Simulation summary

clean (111) surface of rhodium, surface Rh atom (bonded to 9 Rh, and to N of the adsorbate; 0.1 Å above the adsorbate-free surface's top heavy atom; one of 3 alike) beside intact adsorbed benzotriazole, areal coverage of 1.01 per square nanometer / r2SCAN on r2SCAN+rVV10 geometries / Bader charge of Rh (ground state): 0.07 e / Bader charge of Rh (with the core hole, counting its charge): -0.05 e / range of the initial-state Rh 3d5/2 shifts over the like atoms (highest less lowest): 0.20 eV
indium(III) phosphide, lithium substituting for indium, total magnetic moment 0 μB for q = 0 and 1 μB for q = -1 / HISS (remark: from an extrapolated curve; such values missed their lab check) / relaxation energy (charge 0, from the geometry of charge -1): 1.32 eV
a-Si3N4 with 4.3 NH2/nm² and 4.3 NH/nm², reaction [C5H7O2]* + Ru(EtCp)2 → EtCp* + [C5H7O2]Ru(EtCp) (Ru(EtCp)2 = bis(ethylcyclopentadienyl)ruthenium) at a full inhibitor layer of acetylacetone (enol) (bound by Hacac + NH2* → C5H7O2* + NH3; 3.4 per nm²), cell footprint 1.16 nm², gas pressure set to 10 Pa / transition-state theory on ωB97M-V//r2SCAN+rVV10 (remark: not checked against measurements; from a constrained structure, not a true saddle; its edge-sharing tetrahedra may be unusually reactive; one patch of a glass that a learned potential made; the slab has a lower form; with estimated vibrations) / log10 of the rate constant of the reaction from the adsorbed state in s⁻¹ (250 °C): -64.9
amorphous In-Ga-Zn oxide (In:Ga:Zn = 3:1:2), In atom (bonded to 5 O at 2.08 to 2.27 Å), defect-free, quenched sample 7 / r2SCAN (remark: such values missed their lab check, which had only other elements; a learned potential made the glass) / quadrupole coupling C_Q of ¹¹⁵In: -205 MHz / field-gradient asymmetry η: 0.43
aq. reaction producing H2O + GeH(OH)(SiH3)2 from H2O2 + GeH2(SiH3)2, 1 mol dm⁻³ in pure water, undissociated forms, no explicit solvent / ωB97M-V/SMD//B3LYP-D4 (remark: checked against only a few measurements) / Gibbs energy of reaction at 25 °C: -346.0 kJ/mol / electronic energy of reaction: -363.0 kJ/mol
[ZrF3(H2O)5]⁺ + F⁻ ⇌ [ZrF4(H2O)4] + H2O in water / PBE0-D3(BJ)/SMD//B3LYP-D4 with no outer waters (remark: the same calculation in ωB97M-V/SMD missed its lab check; the method's mean absolute error on like measurements is 8.8 log units) / log10 of the binding constant at 25 °C: 21.7
substitutional Mg on the Ru site at the Σ3 (112)[1-10] symmetric tilt grain boundary of CsCl-type RuAl, area per solute atom of 0.87 nm² / RPBE (remark: not checked against measurements) / segregation energy from a substitutional site in bulk RuAl (negative if bound) (most stable site): -0.43 eV
amorphous HfO2 with 6.7 OH per nm², reaction O-H* + HfCp(NMe2)3 → O-Hf(C5H5)(NMe2)2* + HNMe2 (HfCp(NMe2)3 = (cyclopentadienyl)tris(dimethylamido)hafnium) at a full inhibitor layer of pivalic acid (bound by tBuCOOH + OH* → C5H9O2* + H2O; 3.3 per nm²), less one molecule per cell,, 1.19 nm² cell / HSE06-D3(BJ)//r2SCAN+rVV10 (remark: not checked against measurements; one patch of a glass that a learned potential made) / transition-state energy (relative to the separated reactants): 1.17 eV / activation barrier (from the adsorbed state): 2.33 eV / shift of the transition-state energy by the inhibitor (inhibited less uninhibited surface, each at its best site): 2.92 eV / reaction energy (from the separated reactants to the adsorbed products): -0.07 eV / reaction energy (from the separated reactants to the separated products): -0.49 eV
anatase TiO2 co-doped with 2 La and 1 W on Ti sites per 8 formula units, lowest-energy configuration in the search, zero-stress geometry, symmetry P1, a ≤ b along the parent anatase axes, single-domain crystal at constant strain, 0 K / r2SCAN+rVV10 with PBEsol's Born charges and ε∞ (remark: this method missed its lab check; the anatase cell is probably only metastable; the anatase cell is partly reconstructed) / mean static permittivity: 28.0 / static permittivity along a: 41.7 / static permittivity along b: 26.1 / static permittivity along c: 16.3
the gas-phase dissociation GeH2(iBu) → GeH2 + iBu / ωB97M-V//ωB97X-D3(BJ) (remark: not checked against measurements) / bond dissociation energy at 0 K: 2.00 eV
amorphous In-Ga-Zn oxide (In:Ga:Zn = 1:3:6), Zn atom (bonded to 3 O; to 4 O without the defect; 1.43 Å from the defect) at an O vacancy (charge 0; the missing O was bonded to 1 Ga and 3 Zn; nearest metals Zn at 1.4 Å, Zn at 1.6 Å, Zn at 2.0 Å, Ga at 2.5 Å and Zn at 2.9 Å) / r2SCAN (remark: not checked against measurements; a learned potential made the glass; with the core hole its sign may differ) / initial-state Zn 1s binding-energy shift (relative to its element's mean in the defect-free film): 0.55 eV / initial-state Zn 1s binding-energy shift (relative to the same atom without the defect): 0.77 eV
β-Ga2O3 in C2/m, N on O's site, threefold (two tetrahedral Ga neighbors) O site, charge +1, N relaxed off the site, no free-carrier scattering, 1e20 defects/cm³, averaged over directions / PBEsol (partly with r2SCAN force constants) + T-matrix and Boltzmann transport (remark: the same calculation in r2SCAN missed its lab check on dopants that give free carriers) / lattice thermal conductivity at 300 K (with only the defect's mass change): 17.0 W/(m K)
bare Mo(110), surface Mo atom (bonded to 10 Mo, and to O of the adsorbate; 0.1 Å above the adsorbate-free surface's top heavy atom) beside intact adsorbed SiMe3(OMe), coverage 0.89 per nm² / r2SCAN ΔSCF on r2SCAN+rVV10 geometries (remark: its lab check passed, but had no case like this) / core-level Mo 3d5/2 binding energy (from the Fermi level, calibrated to one measured line): 227.87 eV / core-level Mo 3d5/2 binding-energy shift (relative to the substrate's own line): -0.03 eV / initial-state part of the Mo 3d5/2 shift (relative to the substrate's own line): 0.13 eV / final-state (screening) part of the Mo 3d5/2 shift (relative to the substrate's own line): -0.16 eV
amorphous InGaZnO4 quenched at 3 K/ps, Zn atom (bonded to 4 O; 2.68 Å from the defect) at an O vacancy holding one H (charge -1; as H on metal; the missing O was bonded to 3 In; nearest metals In at 1.6 Å, In at 2.1 Å, In at 2.2 Å, Ga at 2.9 Å and Ga at 3.5 Å) / HSE06 on r2SCAN geometries (remark: such values missed their lab check; a learned potential made the glass; metals trap two of the electrons, and in HSE06 such forms are almost never as stable as charge +1) / quadrupole coupling C_Q of ⁶⁷Zn: -18.8 MHz
bare ruthenium(0001), reaction TiCl4 → TiCl4* (between the inhibitors) at a full inhibitor layer of butanethiol (bound by BuSH → C4H9S* + ½ H2; 5.7 per nm²), less one molecule per cell,, simulation cell cross-section 1.57 nm² / optB88-vdW//r2SCAN+rVV10 (remark: not checked against measurements; the adsorbed precursor is ionized, so this holds only at about one per cell; the inhibitors move aside, over an unknown barrier; the top may be a constrained point on the way into the layer) / activation barrier (from the adsorbed state): 0.71 eV
La in place of Hf paired with a vacancy of O at the 180° domain wall on (010) in polar orthorhombic (Pca21) Hf0.5Zr0.5O2, with the tetragonal pattern reversed and the polar layers in register, which is locally Pbca, cations ordered in planes that alternate along c, charge +1, defect at (0, 0, 0) and (-0.25, -0.25, 0.25) of the non-polar parent's cell, 3-fold O site, one defect per 53 Å² of wall, wall moving with oxygen crossing the cation plane / LDA on r2SCAN+rVV10 geometries (remark: not checked against measurements) / barrier for the same area of wall without the defect: 0.766 eV
bare, unpassivated (001) surface of the C54 polymorph of TiSi2, Cl atom (bonded to Si; one of 2 alike) of intact adsorbed SiCl4, areal coverage of 0.64 per square nanometer / PBEsol ΔSCF on r2SCAN+rVV10 geometries (remark: its lab check passed, but had no case like this; the thin slab distorts; the surface is metastable, as it has a lower form; at best metastable, as a reacted form is lower; a charge-transfer final state, so the main line may lie higher) / core-level Cl 2p3/2 binding energy (from the Fermi level, calibrated to one measured line): 200.89 eV
Ge-Cl cleavage by H3PO4(aq) in Ge(OH)3-Cl, plus 3 explicit H2O, etchant conc. 1 M, proceeding associatively / ωB97M-V/SMD//B3LYP-D4 (remark: this method missed its lab check) / Gibbs energy of the product complex relative to the separated reactants (25 °C): 16.1 kJ/mol
isolated O⁰–Ne⁰ atom pair, pair energy minus the sum of the isolated-atom energies, lowest state found / scalar-relativistic r2SCAN (remark: not checked against measurements) / interaction energy (0.07 Å apart): 10407.7 eV / interaction energy (0.1 Å apart): 6186.0 eV / interaction energy (0.125 Å apart): 4335.8 eV / interaction energy (0.15 Å apart): 3187.8 eV / interaction energy (0.2 Å apart): 1920.3 eV / interaction energy (0.25 Å apart): 1262.4 eV
gaseous W(NMe2), name: (dimethylamido)tungsten / B2GP-PLYP-D3(BJ)//ωB97X-D3(BJ) (remark: not checked against measurements) / vertical ionization energy: 6.45 eV / adiabatic ionization energy: 6.41 eV / vertical electron affinity: 0.08 eV / adiabatic electron affinity: 0.27 eV
gas-phase dissociative electron attachment e⁻ + AlCl2(OMe) → AlCl(OMe)⁻ + Cl / r2SCAN-D4//ωB97X-D3(BJ) (remark: not checked against measurements) / thermochemical threshold energy at 0 K: 3.20 eV
intermediate in the aqueous oxidation of the Si-Si bond of Si(OH)3-SiH3 (a cluster model of silicon) by HO2⁻, 6 further explicit waters, etchant at 1 mol/L, multistep oxidation; at this point: adduct / B3LYP-D4/C-PCM / Si-Si distance (bond to the leaving group): 2.379 Å
amorphous phase of In-Ga-Zn-O with 1:1:4 cation stoichiometry, O atom (bonded to 1 Ga and 2 Zn; 3.98 Å from the defect) at an O vacancy holding one H (charge -1; as H on metal; the missing O was bonded to 1 In and 3 Zn; nearest metals Zn at 1.6 Å, Zn at 1.8 Å, In at 2.0 Å, Zn at 2.1 Å and Zn at 3.5 Å) / r2SCAN (remark: not checked against measurements; a learned potential made the glass; it may ionize in a larger cell; metals trap two of the electrons, and in HSE06 such forms are almost never as stable as charge +1; without the cell's charged background, about 0.2 eV higher per unit of positive charge; with the core hole its sign may differ) / initial-state O 1s binding-energy shift (relative to its element's mean in the defect-free film): -0.41 eV / initial-state O 1s binding-energy shift (relative to the same atom without the defect): 0.07 eV
Be in P63/mmc, cleavage on the (01-12) plane, cut between atomic planes 0.44 Å apart / r2SCAN / traction (at a rigid opening of 0.15 Å): 20.5 GPa / traction (at a rigid opening of 0.3 Å): 32.7 GPa / traction (at a rigid opening of 0.45 Å): 38.7 GPa / traction (at a rigid opening of 0.6 Å): 40.4 GPa / traction (at a rigid opening of 0.8 Å): 37.2 GPa / traction (at a rigid opening of 1.05 Å): 25.7 GPa